[GW (G₀W₀@r2SCAN)] Rb2TeSe2 (space group #36): computed direct band gap = 1.94 eV, quasiparticle renormalization factor Z at the VBM = 0.74, quasiparticle weight at the conduction band minimum = 0.76, computed E_g (with SOC) = 1.81 eV, computed smallest direct gap including spin–orbit coupling (SOC) = 1.89 eV